Calculations on orthorhombic InZrIr2 [Pmmm] with DFT-r2SCAN yield a principal component of the electric field gradient at the iridium site of 9.91 ×10²¹ V/m², an asymmetry parameter η of the Ir EFG tensor of 0.80, an absolute value of eQV_zz/h at the iridium nucleus of 195 MHz and a highest nuclear quadrupole resonance frequency of iridium of 108 MHz.
Calculations on triclinic PaAuBr6 [P-1] with r2SCAN+rVV10 yield a principal component of the electric field gradient at the gold site of -32.4 ×10²¹ V/m², an asymmetry parameter η of the Au EFG tensor of 0.34, an absolute value of eQV_zz/h at the gold nucleus of 429 MHz and a highest nuclear quadrupole resonance frequency of gold of 218 MHz.